DFT results

Compound  Space group  System  Functional  Calculated minimum direct band gap [eV]
MgS2  R-3m  (11-20) slab, 9.8 Å thick film  LDA  1.093